DFT-r2SCAN predicts that the (1 3 0) CsNdCuTe3 surface (No. 63) has a surface energy of 0.25 J/m².
DFT-r2SCAN predicts that WFeP (No. 62) has an elongation of the equilibrium shape of 1.13, a flatness of the equilibrium shape of 1.02, a share of the equilibrium shape on its main form of face of 73 %, a mean surface energy of the equilibrium shape of 1.759 J/m², a formation energy of a 5 nm particle of -0.107 eV per atom and a sphericity of the equilibrium shape of 0.89.
r2SCAN+U+rVV10 predicts that crednerite CuMnO2 has a net magnetic moment of 0.00 μB per atom.
r2SCAN+rVV10 predicts that the (010) surface of CuCdAlTe3 (Cm) has an ionization potential of 5.07 eV.
DFT-r2SCAN gives the (1 0 -1) ScHf5N6 surface (No. 12) a work function of 1.98 eV.
a learned potential, on slabs that it relaxed and DFT didn't predicts that MgZr3Tc2 (Fd-3m) has a mean surface energy of the equilibrium shape, from slabs that a learned potential relaxed and DFT didn't of 2.03 J/m², a share of the equilibrium shape on its main form of face, from slabs that a learned potential relaxed and DFT didn't of 29.1 %, a flatness of the equilibrium shape, from slabs that a learned potential relaxed and DFT didn't of 1, an elongation of the equilibrium shape, from slabs that a learned potential relaxed and DFT didn't of 1 and a sphericity of the equilibrium shape, from slabs that a learned potential relaxed and DFT didn't of 0.98.
r2SCAN+rVV10 predicts that the (1 0 0) Cu2SiTe2Se surface (No. 44) has an ionization potential of 4.84 eV.
DFT-r2SCAN predicts that Hf2TiN2 (No. 71) has a net magnetic moment of 0.00 μB per atom.
DFT-HSE06 predicts that Sn8Ge15RuO48 (P1) has a calculated band gap of 1.85 eV.
a hydrogen-like model (on r2SCAN's band mass) gives interstitial Ag in PdGe64 (R-3m) (remark: a hydrogen-like estimate) a defect's donor level, below the conduction-band bottom of 0.00 eV and a defect's deepest level, from the nearer band edge of 0.00 eV.
DFT-r2SCAN gives HfWSi (Pnma) a bulk modulus of 211 GPa.
r2SCAN+rVV10 gives WO2F2 (Pmc21) a formation energy of -2.58 eV per atom.
r2SCAN+rVV10 predicts that CuInTeS (No. 9) has a formation energy of -0.46 eV per atom.
HSE06+D3 gives WSeS (P-3m1) a volume of 17.8 Å³ per atom.
r2SCAN+rVV10 gives the (1 1 0) P4O7 surface (No. 14) a surface energy of 0.14 J/m².
DFT-r2SCAN predicts that the (1 1 2) Zr4ZnGa3 surface (No. 25) has a surface energy of 1.83 J/m².
the study of doping limits (r2SCAN+rVV10, against HSE06's band edges) gives BaCuSF (No. 129) a p-type doping limit above the valence-band top of -0.76 eV and a n-type doping limit below the conduction-band bottom of 1.803 eV.
DFT-r2SCAN gives Sr3Fe2TeO9 (C2/m) a formation energy of -2.29 eV per atom.
DFT-r2SCAN gives the (1 1 0) V2RuOs surface (No. 225) a work function of 4.80 eV.
HSE06 with spin-orbit coupling where it matters, at 300 K predicts that LiNbO3-type ZnSnO3 (R3c) has a density-of-states mass of the holes in HSE06 of 8.21 mₑ.
DFT-r2SCAN predicts that the (0 0 1) Lu2Mn2Si2C surface (No. 12) has a work function of 4.12 eV.
DFT-r2SCAN predicts that the (0 1 0) ordered TlZr0.125Ti0.875WO5F surface (No. 8) (remark: perhaps lowered by a distortion) has a surface energy of 0.71 J/m².
DFT-r2SCAN gives Na2Sn(SO4)2 (No. 166) a formation energy of -1.71 eV per atom.
DFT-HSE06 predicts that In5SnSb3Te (No. 1) has a net magnetic moment of 0.00 μB per atom.
DFT-r2SCAN predicts that Y3GaSi3 (Imm2) has a net magnetic moment of 0.00 μB per atom.
DFT-r2SCAN gives Sc3Hf5N8 (R-3m) a density of 10.31 g/cm³, an energy above competing phases of 1 meV/atom, a cohesive energy of 7.24 eV/atom and a states at Fermi level of 0.23 per eV per atom.
DFT-r2SCAN predicts that the (211) surface of Ni5Rh4 (I4/mmm) has a surface energy of 2.33 J/m².
DFT-r2SCAN gives Ti4NbC4 (No. 12) a mean surface energy of the equilibrium shape of 2.06 J/m², a share of the equilibrium shape on its main form of face of 65 %, a flatness of the equilibrium shape of 1.053, an elongation of the equilibrium shape of 1.04, a sphericity of the equilibrium shape of 0.83 and a formation energy of a 5 nm particle of -0.708 eV per atom.
DFT-HSE06 predicts that BaLu2O4 (No. 63) has a calculated least direct gap of 4.43 eV and a calculated band gap with spin-orbit coupling of 4.36 eV.
DFT-r2SCAN predicts that the (0 0 1) TaPd6Ag surface (No. 123) has a surface energy of 1.35 J/m².
DFT-r2SCAN predicts that Th4Pd15Zn (No. 123) has a shear modulus of 55 GPa and a Young's modulus of 147 GPa.
DFT-r2SCAN predicts that Ti3Pd (No. 223) (remark: the magnetic order is undecided) has a largest atomic moment of 0.44 μB, a magnetisation of 0.09 T, a size of the spin polarisation at Fermi level of 0.00 % and a lead of parallel spins over the best other order of -6 meV per magnetic atom.